{"formula": "Si", "case": "Al–Cr complex (Al_Si–Crᵢ), charge +1, spin 2, about Cs symmetry, nucleus: Cr with 1 Al at 2.48 Å and 9 Si at 2.53 to 2.83 Å, part of the defect and with the most spin", "xc": "DD-PBE0 on HSE06 geometries", "remark": "not checked against measurements", "chromium-53 nuclear quadrupole coupling constant (NQCC) [MHz]": 13.8}